DFT results

We ran r2SCAN on YScPt4Zn6 in Immm and found that its mean separation ⟨d⟩ between yttrium and its 6 closest neighbors is 3.031 Å.